First-principles data

Compound & System & Method & Remark & out-of-plane IR intensity per cell [km/mol] \\
\hline
otherwise chlorine-saturated 2×1 silicon (001) surface & band of the Si-Cl stretch of Cl bonded to Si (one mode per cell) at the reacting site after the step AsCl3(g) → AsCl2* + Cl* (at the two atoms of one dimer (bare Si and bare Si)), supercell cross-section 2.4 nm² & DFT (PBEsol) & not checked against measurements; the product may have lower forms & 7.4 \\
amorphous SiO$_{2}$ with 4.1 OH/nm² & band of the C-C stretch of CH bonded to two C (mixed with the skeletal bend at CH bonded to two C; bend of CH bonded to two C; the 4th highest in wavenumber of 4 such; one mode per cell) at the reacting site after the step O-H* + SiPh(OMe)3 → O-SiPh(OMe)2* + MeOH, supercell cross-section 1.5 nm² & DFT (PBEsol) & not checked against measurements; one small patch, and a learned potential made the glass; the product may have lower forms & 1.5 \\
HfO$_{2}$(-111) (monoclinic, hydroxylated, terminal OH 2.3/nm², bridging OH 2.3/nm²) & band of the bend of OH bonded to Hf (one mode per cell) at the reacting site before the step (O)2HfCl2* + H2O → (O)2HfCl(OH)* + HCl (earlier: HfCl4 binds at O-H and loses Cl as HCl, then the grafted group loses Cl as HCl to another O-H), supercell cross-section 1.3 nm² & rev-vdW-DF2 & not checked against measurements & 4.3 \\
β-Si$_{3}$N$_{4}$(0001) with 6.0 NH$_{2}$/nm² and 6.0 NH/nm² & band of the skeletal bend at C bonded to three C and Hf (mixed with the C-C stretch of CH3 bonded to C; skeletal bend at CH bonded to two C and Hf; the higher in wavenumber of 2 such; 4 modes per cell) at the reacting site after the step N-H* + Hf(MeCp)2Me(OMe) → N-Hf(MeCp)2(OMe)* + CH4, supercell cross-section 1.5 nm² & DFT (PBEsol) & not checked against measurements; the product may have lower forms; less sure, as it couples to atoms that were held & 1.1 \\
bare (110)-oriented Mo & band of the in-plane vibration of H bonded to three Mo (the lower in wavenumber of 2 such; one mode per cell) at the reacting site before the step F* + H* → HF (earlier: HF dissociates at a bond to H), supercell cross-section 1.1 nm² & rev-vdW-DF2 & not checked against measurements & 0.2 \\
OH/H-terminated Ge(100)-(2×1) (one of each per dimer, all OH on the same side of the dimer row) & band of the rock of CH3 bonded to N (the 3rd highest in wavenumber of 3 such; 6 modes per cell) at the reacting site after the step O-H* + Hf(NMe2)4 → O-Hf(NMe2)3* + HNMe2, supercell cross-section 1.3 nm² & rev-vdW-DF2 & not checked against measurements; the product may have lower forms & 11 \\
amorphous Al$_{2}$O$_{3}$ with 7.2 OH/nm² & band of the bend of OH bonded to two Al (the 3rd highest in wavenumber of 6 such; one mode per cell), supercell cross-section 1.1 nm² & r2SCAN+rVV10 & not checked against measurements; one small patch, and a learned potential made the glass & 0.1 \\
hydroxylated bixbyite In$_{2}$O$_{3}$(111) slab carrying 3.4 bridge-bonded OH per nm² & band of the skeletal bend at Si bonded to three C and O (mixed with the skeletal bend at In bonded to six O; antisymmetric In-O stretch of O bonded to two In and Si; the higher in wavenumber of 2 such; one mode per cell) at the reacting site after the step O-H* + SiMe3(NMe2) → O-SiMe3* + HNMe2, supercell cross-section 1.8 nm² & rev-vdW-DF2 & not checked against measurements; the product may have lower forms; less sure, as it couples to atoms that were held & 0.7 \\
diamond(111) with one C–H bond at each surface C atom & band of the rock of CH3 bonded to Si (mixed with the motion of the slab's own bonds; the higher in wavenumber of 2 such; 3 modes per cell) at the reacting site after the step C-H* + SiMe3(NMe2) → C-SiMe3* + HNMe2, supercell cross-section 0.9 nm² & DFT (PBEsol) & not checked against measurements; the product may have lower forms; less sure, as it couples to atoms that were held & 25 \\
4H-SiC(0001) with 1 ML of H atop the surface Si atoms & band of the antisymmetric Mo-O stretch of O bonded to Mo (one mode per cell) at the reacting site after the step Si-H* + MoO2Cl2 → Si-MoO2Cl* + HCl, supercell cross-section 1.0 nm² & r2SCAN+rVV10 & not checked against measurements; the product may have lower forms & 0.0 \\